r²SCAN+rVV10 predicts that the ligand transfer Cl* + Al(CH3)3 → CH3* + AlCl(CH3)2, which hands CH3 to the added Co atom (originally bonded to 4 Cl) on CoCl₂(101̄4) carrying one additional CoCl₂ formula unit (1.49 nm² cell) has a length of the C–Co bond formed in the reaction, in the product geometry of 1.96 Å.